First-principles data

compound & symmetry & functional & shear elastic modulus [GPa] & elastic modulus (E) [GPa] \\
\hline
scheelite-type ScVO4 & I41/a & r2SCAN meta-GGA & 52 & 143 \\
barium monoaluminate & P6_322 & r2SCAN meta-GGA & 40 & 105 \\
NbTaTiC3 & Imm2 & r2SCAN meta-GGA & 222 & 537 \\
NaHfS2 & P63/mmc & r2SCAN meta-GGA & 37 & 93 \\
Y8Si5 & I4/mcm & r2SCAN meta-GGA & 39 & 98 \\
Mg2ScAlO5 & Cmcm & r2SCAN meta-GGA & 118 & 293 \\
CrMnSrCsN4 & Pbcm & r2SCAN meta-GGA & 18 & 49 \\
ZnBiF7 & Pmma & r2SCAN+rVV10 & 11 & 29 \\
Co8Mn3BaGe3As2 & P4/nmm & r2SCAN meta-GGA & 62 & 157 \\
Zn4GeTe5 & P3m1 & r2SCAN+rVV10 & 25 & 65 \\
Bi2Pt3K4 & P-62m & r2SCAN meta-GGA & 18 & 47 \\
Ni16GdBa14NaO32 & Pm & r2SCAN+U & 28 & 74 \\
Al7GaCu4Ni4 & P4/mmm & r2SCAN meta-GGA & 66 & 174 \\
MoTaThO6 & P2_1/c & r2SCAN+U+rVV10 & 75 & 200 \\
vanadium(II) oxide & C2/m & r2SCAN meta-GGA & 94 & 235 \\
barium cuprate & P4_2/mmc & r2SCAN+U & 52 & 136 \\
Au4Li15 & I-43d & r2SCAN meta-GGA & 13 & 35 \\
AlRh2Nd2 & Cmce & r2SCAN meta-GGA & 16 & 46 \\
Si5O4N4 & Pmc2_1 & r2SCAN meta-GGA & 90 & 226 \\
molybdic oxide & P6_3 & r2SCAN+U & 38 & 89 \\
CdB6O10 & P2_13 & r2SCAN meta-GGA & 36 & 95 \\
Ca8Sr3Ba5Si8 & P4mm & r2SCAN+rVV10 & 18 & 47 \\
Pd3Ta & Pmmn & r2SCAN meta-GGA & 76 & 205 \\
SnSc2O2 & I4/mmm & r2SCAN meta-GGA & 33 & 87 \\